Computed values

transition-state theory on rev-vdW-DF2//r2SCAN+rVV10 (no better than guessing on published processes) run on amorphous MoO3 with 4.1 OH per nm² (a model of molybdenum's native oxide) versus amorphous SiO2 with 4.1 OH per nm², initial uptake of tricarbonyl(trimethylenemethane)ruthenium after the inhibitor trimethoxy(propyl)silane (100 Pa; a full layer wherever it stays), precursor at 10 Pa (remark: this method missed its lab check on sticking probabilities; first steps on ideal surfaces, not a film's selectivity; one patch of a glass that a learned potential made; the reference surface relaxed to a lower form; the slab has a lower form; this approach missed its lab check on selectivity; uptake on oxidised Mo is rough) finished: log10(rate on oxidised Mo / rate on SiO2) at 150 °C = 1.9